Computed values

rev-vdW-DF2 gives CH3CH2C adsorbed on Si-terminated hexagonal MoSi2(10-11) an adsorbate net charge from Bader charge analysis of -1.67 e, a ΔWF on adsorption, 1.07 nm² per adsorbate of -0.35 eV and a highest harmonic wavenumber of the adsorbate of 3008 cm-1. transition-state theory on rev-vdW-DF2//r2SCAN+rVV10 predicts that the reaction O-H* + Hf(MeCp)2Me(OMe) → O-Hf(MeCp)2Me* + MeOH (Hf(MeCp)2Me(OMe) = methoxo(methyl)bis(methylcyclopentadienyl)hafnium) at a full inhibitor layer of acetic acid (bound by AcOH + OH* → C2H3O2* + H2O; 6.7 per nm²), less one molecule per cell, on a-HfO₂ slab with 6.7 surface OH per nm² (lateral cell area 1.19 nm², under 10 Pa of gas) (remark: not checked against measurements; a surface atom is drawn up, over an unknown barrier; an unconfirmed saddle; one patch of a glass that a learned potential made; other bonds change too; with estimated vibrations) has a log10 of net reaction events per site per second at 150 °C, disregarding competing reactions of -15.0, a log10 of net reaction events per site per second at 250 °C, disregarding competing reactions of -12.9 and a log10 of net reaction events per site per second at 350 °C, disregarding competing reactions of -11.5. HSE06//r2SCAN+rVV10 predicts that H-terminated Si(111) (one H per top Si atom) with 1.7 H per nm² additionally adsorbed (1.15 nm² slab cell) (remark: a rebuilt layer, which a real surface needn't reach; r2SCAN+rVV10 missed its lab check on level shifts) has a valence band maximum of the slab relative to vacuum of -5.31 eV and a conduction band minimum of the slab relative to vacuum of -3.53 eV. RPBE//rev-vdW-DF2 gives the reaction AlClI3* → AlI3* + Cl* on Al-terminated γ-TiAl(110) (remark: a bond is so stretched that an adsorbate may be little more than its pieces; the saddle has no imaginary mode on a rigid slab; a reactant or product has no intact minimum; further bonds break past the saddle) an activation barrier relative to the adsorbed reactant of 0.01 eV. DD-RSH-CAM predicts that In on Zn's site in ZnTe (F-43m) has a shortest In–Te bond length, q = +1 of 2.76 Å, an off-center displacement of In (charge state +1) of 0.04 Å, a shortest In–Te bond length, q = -1 of 2.91 Å and an off-center displacement of In (charge state -1) of 1.87 Å. r2SCAN-D4/SMD//B3LYP-D4 with no outer waters gives the aqueous conversion of [Zr(OH)5(H2O)]⁻ (distorted octahedral, singlet) to [Zr(OH)5]⁻ (trigonal bipyramidal, singlet) (water in the balanced reaction taken as liquid) (remark: not checked against measurements) a standard Gibbs energy change at 25 °C of 1.0 kJ mol⁻¹. ωB97M-V/SMD//B3LYP-D4 predicts that the aqueous cleavage of the Ge-Ge bond of GeH(GeH3)(SiH3)-GeH3 (a cluster model of SiGe) by HF2⁻ (3 further explicit waters, etchant at 1 mol/L, direct path with no adduct) (remark: this method missed its lab check; the change with temperature is unreliable; ωB97M-V's barriers for Ge and SiGe are far above those from measured etch rates) has a Gibbs energy of activation at 80 °C taken as the largest increase from the reactants or any preceding minimum of 157.0 kJ mol⁻¹ and a log₁₀(k_TST/s⁻¹) per bond (80 °C, [etchant] = 1 M) of -10.4. PBEsol ΔSCF on r2SCAN+rVV10 geometries gives a C atom (in C12H14Hf; bonded to H, 2 C and Hf; one of 8 alike) of the adsorbed product of the step O-Hf(MeCp)2(OMe)* + H → O-Hf(MeCp)2* + MeOH (earlier: Hf(MeCp)2Me(OMe) binds at O-H and loses Me as CH4) on α-cristobalite SiO₂(101) surface with 4.9 single silanol groups per nm² (areal coverage of 0.61 per square nanometer) (remark: not checked against measurements; the product may have lower forms) a core-level C 1s binding-energy shift (relative to C bonded to H, 2 C and Hf in gaseous Hf(MeCp)2Me(OMe), 1.42, 1.42 and 2.50 Å from its heavy neighbours) of -0.17 eV. one-shot HSE06 on r2SCAN+rVV10 orbitals and geometries predicts that a slab model of the monoclinic Hf₀.₅Zr₀.₅O₂ (010) surface (P21/c, free-standing, 6 cation layers) (Hf and Zr on alternating planes, each surface covered with 1 H₂O per 27 Å² cell) (remark: this method missed its lab check; sensitive to the arrangement of H; the k-mesh can miss a band edge) has an ionization energy from the bulk VBM at the surface with the higher vacuum level of 7.82 eV and an ionization energy (IE) from the bulk VBM to the lower of the two faces' vacuum levels of 7.60 eV. LC-ωPBE-D3(BJ)/SMD//B3LYP-D4 with no outer waters gives the aqueous conversion of [TeO2F2(OH)2]²⁻ (octahedral, singlet) to [TeO3F2]²⁻ (trigonal bipyramidal, singlet) (balanced by liquid water) (remark: not checked against measurements) a standard Gibbs energy change at 25 °C of -1.1 kJ mol⁻¹. PBEsol ΔSCF on r2SCAN geometries predicts that the (B_Si + Ge_Si) complex in beta-Si₃N₄ (charge -1, atom: N with 1 B at 1.58 Å, 1 Si at 1.71 Å and 1 Ge at 1.81 Å, 1.6 Å from the defect) (remark: such values missed their lab check) has a N 1s binding energy shift with respect to the corresponding site in the pristine bulk of -0.86 eV and a N 1s binding energy minus its site-averaged value in the defect-free lattice of -1.15 eV. r2SCAN meta-GGA gives Si3Ge (P-4m2) with Ga on 6.25% of the Ge sites (7.5×10²⁰ cm⁻³) (ordered alloy, periodic array of neutral dopants, at the undoped r2SCAN lattice, no spin-orbit coupling) (remark: not checked against measurements) an energy of the conduction valley at 0.33 of the way from Γ to Z relative to the band edge (undoped host) of 0.189 eV and a change on doping in the energy of the conduction valley at 0.33 of the way from Γ to Z relative to the band edge of -0.013 eV. ωB97M-V//ωB97X-D3(BJ) predicts that the reactant complex of the gas-phase reaction Al(CH3CH(CH3)O)(CH3)2 + Si(O)(OSiH3)3 → Al(CH3C(CH3)O)(CH3)2 + Si(OH)(OSiH3)3 (doublet; second reactant: a molecular model of a non-bridging oxygen, which is an Si-O radical; surface modeled: silica) (remark: not checked against measurements) has an enthalpy relative to the separated reactants at 298 K of -279.7 kJ mol⁻¹. r2SCAN meta-GGA predicts that an O atom (bonded to 4 In; 3.49 Å from the defect) at interstitial H (charge -1; as a hydroxyl; nearest metals In at 2.6 Å, In at 2.6 Å, In at 2.8 Å, In at 2.9 Å and In at 3.0 Å) in amorphous indium gallium zinc oxide with an atomic ratio of In:Ga:Zn = 10:1:1 (remark: such values missed their lab check; a learned potential made the glass; it may ionize in a larger cell; metals trap two of the electrons, and in HSE06 such forms are almost never as stable as charge +1; includes a lasting rearrangement of the glass) has a C_Q (e²qQ/h) of ¹⁷O of -1.80 MHz and an EFG asymmetry parameter η of 0.77. ωB97X-D3(BJ) gives gaseous CoOCl (name: chlorooxocobalt) a Co–O distance of 1.617 Å, a Co–Cl distance of 2.131 Å and a Cl-Co-O bond angle of 180 °. r2SCAN on HSE06 geometries gives Cu_Ti in anatase TiO₂ (charge -2, spin 1/2, about C2v symmetry, nucleus: Cu with 6 O at 1.95 to 2.32 Å, part of the defect and with the most spin) (remark: transition-metal guests' couplings missed their lab check; the orbital term is left out, and may be large) a ⁶³Cu anisotropic hyperfine constant b (A∥ = a + 2b) of -254 MHz. DD-PBE0 on HSE06 geometries gives the (N_O + V_Mg) complex in MgO (charge -2, spin 1/2, about C4v symmetry, nucleus: O with 6 Mg at 2.07 to 2.13 Å, 3.01 Å from the atom with the most spin, mean of 4 alike) a Fermi contact hyperfine coupling a_iso of ¹⁷O of 1.86 MHz, a ¹⁷O dipolar hyperfine coupling T (A∥ = a_iso + 2T) of -0.15 MHz, a ¹⁷O quadrupole coupling constant of 0.34 MHz and a spin density integrated over the atom's Voronoi cell of -0.001 electrons. r2SCAN+rVV10 gives a free-standing (001) film of 6 cation layers cut from polar orthorhombic (Pca21) ZrO2 (polar axis c, with 1 × (O replaced by 2 Cl) on each face per 27 Å² cell, faces named by its polarization as cut) (remark: not checked against measurements; the film left that phase as it relaxed, and what it became depends on the search) a mean bond distance from Cl to its 2 nearest-neighbor cations at the surface the polarization points away from of 2.61 Å, a mean atoms-in-molecules (AIM) charge per Cl atom bonded to 2 cations at the negative (P−) polar face of -0.64 e, a mean bond distance from O to its 2 nearest-neighbor cations at the surface the polarization points away from of 1.91 Å, a mean atoms-in-molecules (AIM) charge per O atom bonded to 2 cations at the negative (P−) polar face of -1.14 e, a mean bond distance from O to its 4 nearest-neighbor cations at the surface the polarization points away from of 2.19 Å and a mean atoms-in-molecules (AIM) charge per O atom bonded to 4 cations at the negative (P−) polar face of -1.36 e. a mean-field microkinetic model on optB88-vdW//rev-vdW-DF2 (worse than guessing on published processes) gives thermal ALD of CoSi on Co/Si-terminated CoSi(100) using CoH(PF₃)₄ and then Si₃H₈ (doses: 10 Pa for 2 s then 100 Pa for 10 s, with 5 s purges) (remark: this model missed its lab check; growth from the precursor alone may be false; no growth of CoSi, with solid SiP favoured; that may be false, as this functional puts deposition too far uphill; not yet steady) a net growth per cycle (GPC) of Co at 400 °C of 0.022 atoms/nm² and a net growth per cycle (GPC) of Si at 400 °C of 0.044 atoms/nm². HSE06 on r2SCAN geometries gives an O atom (bonded to 1 In and 2 Ga; 3.90 Å from the defect) at interstitial H (charge -1; as H on metal; nearest metals Ga at 1.8 Å, In at 2.0 Å, Zn at 2.4 Å, In at 2.5 Å and Ga at 2.8 Å) in amorphous indium gallium zinc oxide with an atomic ratio of In:Ga:Zn = 3:2:1 (remark: such values missed their lab check; a learned potential made the glass; usually not the lowest form at this charge; includes a lasting rearrangement of the glass) a C_Q (e²qQ/h) of ¹⁷O of 3.61 MHz. r2SCAN+rVV10 predicts that tetrakis(dimethylamido)titanium adsorbed on bare (0001) face of ruthenium (in-plane cell area 1.01 nm²) (remark: crowded by its periodic images) has a shortest distance from the molecule's Ti to the surface's Ru of 2.76 Å, a shortest distance from the molecule's N to the surface's Ru of 2.16 Å, a max. Δd/d_0 of the molecule's Ti-N bonds on adsorption of 8 % and a net QTAIM (Bader) charge of the adsorbed species of -0.11 e. HSE06 on r2SCAN geometries gives an O atom (bonded to 1 In and 2 Ga at 1.85 to 2.22 Å) in amorphous indium gallium zinc oxide with an atomic ratio of In:Ga:Zn = 1:2:1 (pristine, quenched model 2) (remark: such values missed their lab check; a learned potential made the glass) a C_Q (e²qQ/h) of ¹⁷O of 6.55 MHz. HISS predicts that N_O in amorphous In-Ga-Zn-O (In:Ga:Zn = 3:1:1) (mean over sites, Fermi level at the conduction band minimum, against ½N₂ and ½O₂) (remark: a learned potential made the glass; not checked against measurements, and a related check on crystals missed) has an energy of formation for charge state +1 of 5.78 eV and an energy of formation for charge state -1 of 3.97 eV. RPBE on rescaled rev-vdW-DF2 geometries gives the Pd(111) slab with a single Ni-for-Pd substitution at 2.3 Å depth (remark: the same calculation in rev-vdW-DF2 missed its lab check on pure metals; magnetic, but relaxed without spin; reference state: magnetic, but relaxed without spin) an impurity segregation energy, E(this site) − E(same site type 4.5 Å deep) of -0.03 eV. r2SCAN meta-GGA predicts that an O atom (bonded to 1 In and 2 Zn; 3.52 Å from the defect) at an O vacancy holding one H (charge +1; as H on metal; the missing O was bonded to 1 In, 1 Ga and 1 Zn; nearest metals Ga at 1.6 Å, Zn at 2.0 Å, In at 2.4 Å, Zn at 3.5 Å and Zn at 3.7 Å) in amorphous In-Ga-Zn oxide (In:Ga:Zn = 2:1:2) (remark: not checked against measurements; a learned potential made the glass; without the cell's charged background, about 0.2 eV higher per unit of positive charge; with the core hole its sign may differ) has an initial-state ΔBE(O 1s) vs. the O mean in the defect-free film of -0.54 eV and a defect-induced initial-state shift in the O 1s binding energy of the same atom of -0.16 eV. PBE0-D3(BJ)//ωB97X-D3(BJ) predicts that the gas-phase oxidative-addition pathway from Pt(CH₂CHCH₂)₂ + H₂ to PtH₂(CH₂CHCH₂)₂ (remark: the same calculation in ωB97M-V missed its lab check on activation energies) has a H(TS) − H(separated reactants) at 298 K on the singlet (S = 0) surface of 68.7 kJ mol⁻¹. rev-vdW-DF2 + harmonic transition-state theory predicts that outward diffusion of B at the Ru/Si-terminated CsCl-type RuSi(110) surface (1.4 B atoms/nm², from its most stable site up to 2.15 Å deep to that on the surface) (remark: not checked against measurements; a host atom moved far off its site) has a log₁₀ rate constant (s⁻¹) at 200 °C of 12.6, a log₁₀ rate constant (s⁻¹) at 300 °C of 12.6 and a log₁₀ rate constant (s⁻¹) at 400 °C of 12.7. RPBE//rev-vdW-DF2 predicts that the loss of one H atom from adsorbed CH₂C(O)CHC(C)O to the Rh(211) surface, leaving CHC(O)CHC(C)O* and H* has an activation barrier relative to the adsorbed reactant of 1.09 eV. r2SCAN+rVV10 predicts that a capacitor stack at 0 V (film: wurtzite Al₀.₆₇Sc₀.₃₃N (0001), both electrodes: B-terminated ZrB₂ (0001)) (8 cation planes thick, ordered alloy with zigzag chains of the rarer cation, AlB2-type ZrB2 strained to fit the film, abrupt single-domain model, planes counted from the interface that the polarization points away from) (remark: not checked against measurements) has a DOS at the Fermi level in cation layer 1 of 0.0099 per eV per cation, a DOS at the Fermi level in cation layer 2 of 0.00039 per eV per cation, a DOS at the Fermi level in cation layer 3 of 3.8e-05 per eV per cation, a DOS at the Fermi level in cation layer 4 of 1.4e-05 per eV per cation, a DOS at the Fermi level in cation layer 5 of 6.9e-05 per eV per cation and a DOS at the Fermi level in cation layer 6 of 0.00043 per eV per cation. r2SCAN + dilute-defect thermodynamics gives Zrᵢ in ZrAl (Cmcm, orthorhombic) (forcing a single Al atom off its regular site) (remark: not checked against measurements; may depend on the cell's size) a low-temperature effective formation energy at exact stoichiometry of 3.65 eV. HSE06 on r2SCAN geometries gives an O atom (bonded to 1 In and 2 Ga; 2.91 Å from the defect) at an O vacancy holding two H (charge +2; as one H on metal and a hydroxyl; the missing O was bonded to 4 Ga; nearest metals Ga at 1.8 Å, Ga at 2.0 Å, Ga at 2.2 Å, Ga at 2.2 Å and Ga at 3.3 Å) in amorphous In-Ga oxide (In:Ga = 1:2) (remark: such values missed their lab check; a learned potential made the glass) a C_Q (e²qQ/h) of ¹⁷O of 5.76 MHz. rev-vdW-DF2 gives RuCp2 adsorbed on Al-terminated RuAl(100) precovered with 5.0 C2H5 per nm² (slab cell with a surface area of 1.61 nm²) an adsorbate net charge from Bader charge analysis of 0.01 e, an adsorption-induced work function change of -0.08 eV and a highest harmonic wavenumber of the adsorbate of 3154 cm-1.